Simulation summary

Formula  System  Theory  Remark  Result
wurtzite AlN with B on 4.17% of the cation sites  (0001) film at -1% biaxial strain, one quasi-random Al46B2N48 cell, single domain  r2SCAN+rVV10  -  clamped-ion piezoelectric coefficient e33 -0.49 C/m²; internal-strain term of e33 1.77 C/m²; clamped-ion elastic modulus C33 506 GPa
GaN (wurtzite), Li content 4.17% and Hf content 8.33% of cation sites  zero pressure, one Ga$_{42}$Hf$_{4}$Li$_{2}$N$_{48}$ SQS, single-domain state  r2SCAN+rVV10  -  clamped-ion piezoelectric coefficient e33 -0.89 C/m²; internal-strain term of e33 1.90 C/m²; clamped-ion elastic modulus C33 430 GPa
La-doped wurtzite Al$_{0.67}$Sc$_{0.33}$N with La on 2.08% of cation sites  zero pressure, one Al$_{31}$Sc$_{16}$LaN$_{48}$ SQS, single-domain state  r2SCAN+rVV10  -  clamped-ion piezoelectric coefficient e33 -0.51 C/m²; internal-strain term of e33 3.05 C/m²; clamped-ion elastic modulus C33 360 GPa
Al$_{0.75}$Sc$_{0.25}$N (wurtzite), Mg content 8.33% and Zr content 8.33% of cation sites  zero pressure, one Al$_{28}$Sc$_{12}$Zr$_{4}$Mg$_{4}$N$_{48}$ SQS, single-domain state  r2SCAN+rVV10  -  clamped-ion piezoelectric coefficient e33 -0.48 C/m²; internal-strain term of e33 3.24 C/m²; clamped-ion elastic modulus C33 351 GPa
polar Pca2₁ orthorhombic ZrO$_{2}$  (001) film, equibiaxial strain 0%, single domain, long axis labelled 1, polarization axis labelled 3 with its sense taken from the fluorite parent  r2SCAN+rVV10  -  clamped-ion piezoelectric coefficient e33 0.66 C/m²; internal-strain term of e33 -2.32 C/m²; clamped-ion elastic modulus C33 423 GPa
Ga-doped wurtzite Al$_{0.67}$Sc$_{0.33}$N with Ga on 8.33% of cation sites  (0001)-oriented film at +1% biaxial strain, single Al$_{28}$Sc$_{16}$Ga$_{4}$N$_{48}$ special quasirandom structure, monodomain  r2SCAN+rVV10  -  clamped-ion piezoelectric coefficient e33 -0.48 C/m²; internal-strain term of e33 3.32 C/m²; clamped-ion elastic modulus C33 350 GPa
wurtzite GaN with Ca on 25% of the cation sites and Sn on 25% of the cation sites  stress-free, one quasi-random Ga24Ca12Sn12N48 cell, single domain  r2SCAN+rVV10  the gap is narrow, which makes responses unsure  clamped-ion piezoelectric coefficient e33 -0.65 C/m²; internal-strain term of e33 1.92 C/m²; clamped-ion elastic modulus C33 324 GPa
polar orthorhombic (Pca21) ZrO$_{2}$ with Ca on 3.12% of the cation sites and compensating vacancies on 1.56% of the O sites  one Zr$_{31}$CaO$_{63}$ quasi-random supercell as a single-domain (001) film, equibiaxial strain of +2%, Voigt axes set with 1 on the long axis and 3 on the polarization vector counted from the fluorite structure  r2SCAN+rVV10  -  clamped-ion piezoelectric coefficient e33 0.57 C/m²; internal-strain term of e33 -2.66 C/m²; clamped-ion elastic modulus C33 397 GPa
wurtzite AlN with Ge on 18.8% of the cation sites and compensating vacancies on 6.25% of the cation sites  stress-free, one quasi-random Al36Ge9N48 cell, single domain  r2SCAN+rVV10  -  clamped-ion piezoelectric coefficient e33 -0.46 C/m²; internal-strain term of e33 1.93 C/m²; clamped-ion elastic modulus C33 470 GPa
wurtzite Al$_{0.67}$Sc$_{0.33}$N with carbon and oxygen impurities occupying 4.17% and 4.17% of the anion sublattice, respectively  zero pressure, one Al$_{32}$Sc$_{16}$C$_{2}$N$_{44}$O$_{2}$ SQS, single-domain state  r2SCAN+rVV10  -  clamped-ion piezoelectric coefficient e33 -0.48 C/m²; internal-strain term of e33 3.09 C/m²; clamped-ion elastic modulus C33 360 GPa
cation-codoped polar orthorhombic HfO$_{2}$ containing Y (6.25% of cation sites) and Nb (6.25% of cation sites)  one Hf$_{28}$Y$_{2}$Nb$_{2}$O$_{64}$ quasi-random supercell as a single-domain (001) film, equibiaxial strain of 0%, Voigt axes set with 1 on the long axis and 3 on the polarization vector counted from the fluorite structure  r2SCAN+rVV10  -  clamped-ion piezoelectric coefficient e33 0.63 C/m²; internal-strain term of e33 -2.08 C/m²; clamped-ion elastic modulus C33 448 GPa
polar orthorhombic (Pca21) ZrO2 with N on 3.12% of the anion sites and compensating vacancies on 1.56% of the O sites  (001) film at -2% biaxial strain, Zr32O61N2 cell, single domain, axis 1 the long one and 3 along the polarization as counted from fluorite  r2SCAN+rVV10  functionals disagree widely  clamped-ion piezoelectric coefficient e33 0.67 C/m²; internal-strain term of e33 -1.28 C/m²
polar orthorhombic (Pca21) ZrO$_{2}$ with Sc on 18.8% of the cation sites and compensating vacancies on 4.69% of the O sites  σ = 0, Zr$_{26}$Sc$_{6}$O$_{61}$ SQS (one configuration), monodomain, direction 1 = longest axis, direction 3 = +P defined from the fluorite structure  r2SCAN+rVV10  a more distorted form of the stress-free polar phase is lower; functionals disagree widely  clamped-ion piezoelectric coefficient e33 0.49 C/m²; internal-strain term of e33 -0.76 C/m²
Lu-doped wurtzite GaN with Lu on 8.33% of cation sites  (0001)-oriented film at +1% biaxial strain, single Ga$_{44}$Lu$_{4}$N$_{48}$ special quasirandom structure, monodomain  r2SCAN+rVV10  -  clamped-ion piezoelectric coefficient e33 -0.82 C/m²; internal-strain term of e33 2.03 C/m²; clamped-ion elastic modulus C33 417 GPa
polar orthorhombic (Pca21) Hf$_{0.5}$Zr$_{0.5}$O$_{2}$ with Ca on 3.12% of the cation sites and compensating vacancies on 1.56% of the O sites  σ = 0, Zr$_{16}$Hf$_{15}$CaO$_{63}$ SQS (one configuration), monodomain, direction 1 = longest axis, direction 3 = +P defined from the fluorite structure  r2SCAN+rVV10  -  clamped-ion piezoelectric coefficient e33 0.60 C/m²; internal-strain term of e33 -1.98 C/m²; clamped-ion elastic modulus C33 430 GPa
polar orthorhombic (Pca21) HfO2 with La on 6.25% of the cation sites and Nb on 6.25% of the cation sites  (001) film at +2% biaxial strain, one quasi-random Hf28La2Nb2O64 cell, single domain, axis 1 the long one and 3 along the polarization as counted from fluorite  r2SCAN+rVV10  -  clamped-ion piezoelectric coefficient e33 0.58 C/m²; internal-strain term of e33 -2.96 C/m²; clamped-ion elastic modulus C33 424 GPa
Si-doped wurtzite Al$_{0.75}$Sc$_{0.25}$N with Si on 6.25% of cation sites and charge-compensating vacancies on 2.08% of cation sites  (0001)-oriented film at +1% biaxial strain, single Al$_{32}$Sc$_{12}$Si$_{3}$N$_{48}$ special quasirandom structure, monodomain  r2SCAN+rVV10  -  clamped-ion piezoelectric coefficient e33 -0.43 C/m²; internal-strain term of e33 2.95 C/m²; clamped-ion elastic modulus C33 384 GPa
AlN (wurtzite), Ca content 4.17% and Zr content 4.17% of cation sites  zero pressure, one Al$_{44}$Ca$_{2}$Zr$_{2}$N$_{48}$ SQS, single-domain state  r2SCAN+rVV10  -  clamped-ion piezoelectric coefficient e33 -0.46 C/m²; internal-strain term of e33 2.18 C/m²; clamped-ion elastic modulus C33 439 GPa
polar orthorhombic (Pca21) Hf$_{0.5}$Zr$_{0.5}$O$_{2}$ with Ca on 3.12% of the cation sites and compensating vacancies on 1.56% of the O sites  one Zr$_{16}$Hf$_{15}$CaO$_{63}$ quasi-random supercell as a single-domain (111) film, equibiaxial strain of 0%, Voigt axes set with 1 on the long axis and 3 on the polarization vector counted from the fluorite structure  r2SCAN+rVV10  -  clamped-ion piezoelectric coefficient e33 0.60 C/m²; internal-strain term of e33 -1.97 C/m²; clamped-ion elastic modulus C33 430 GPa
Hf$_{0.5}$Zr$_{0.5}$O$_{2}$:Ce (Pca2₁, Ce on 6.25% of cation sites)  one Hf$_{15}$Zr$_{15}$Ce$_{2}$O$_{64}$ quasi-random supercell as a single-domain (111) film, equibiaxial strain of +2%, Voigt axes set with 1 on the long axis and 3 on the polarization vector counted from the fluorite structure  r2SCAN+rVV10  -  clamped-ion piezoelectric coefficient e33 0.62 C/m²; internal-strain term of e33 -2.15 C/m²; clamped-ion elastic modulus C33 412 GPa
polar orthorhombic (Pca21) Hf$_{0.25}$Zr$_{0.75}$O$_{2}$ with Sr on 3.12% of the cation sites and compensating vacancies on 1.56% of the O sites  σ = 0, Zr$_{24}$Hf$_{7}$SrO$_{63}$ SQS (one configuration), monodomain, direction 1 = longest axis, direction 3 = +P defined from the fluorite structure  r2SCAN+rVV10  -  clamped-ion piezoelectric coefficient e33 0.60 C/m²; internal-strain term of e33 -2.17 C/m²; clamped-ion elastic modulus C33 417 GPa
cation-codoped polar orthorhombic HfO$_{2}$ containing Sc (12.5% of cation sites) and Ta (12.5% of cation sites)  σ = 0, Hf$_{24}$Sc$_{4}$Ta$_{4}$O$_{64}$ SQS (one configuration), monodomain, direction 1 = longest axis, direction 3 = +P defined from the fluorite structure  r2SCAN+rVV10  -  clamped-ion piezoelectric coefficient e33 0.63 C/m²; internal-strain term of e33 -2.02 C/m²; clamped-ion elastic modulus C33 455 GPa
wurtzite AlN with Sc on 50% of the cation sites  (0001) film at -2% biaxial strain, one quasi-random Al24Sc24N48 cell, single domain  r2SCAN+rVV10  -  clamped-ion piezoelectric coefficient e33 -0.56 C/m²; internal-strain term of e33 3.40 C/m²; clamped-ion elastic modulus C33 333 GPa
polar orthorhombic (Pca21) HfO$_{2}$ with Be on 3.12% of the cation sites and compensating vacancies on 1.56% of the O sites  one Hf$_{31}$BeO$_{63}$ quasi-random supercell as a single-domain (001) film, equibiaxial strain of +2%, Voigt axes set with 1 on the long axis and 3 on the polarization vector counted from the fluorite structure  r2SCAN+rVV10  -  clamped-ion piezoelectric coefficient e33 0.54 C/m²; internal-strain term of e33 -2.86 C/m²; clamped-ion elastic modulus C33 429 GPa